DFT results

Compound & Symmetry & Method & Bulk-to-shear modulus ratio & v$_{l}$ [km s⁻¹] & Shear-wave speed c$_{s}$ [km s⁻¹] & Mean sound speed [km s⁻¹] & Debye temperature [K] & Minimum phonon thermal conductivity [W/(m·K)] \\
\hline
neltnerite (Mn$_{6}$CaSiO$_{12}$) & - & r2SCAN+U & 2.88 & 7.58 & 3.69 & 4.15 & 562 & 1.7 \\
Mg2C3 & Pnnm & r2SCAN & 1.95 & 8.50 & 4.69 & 5.23 & 670 & 1.8 \\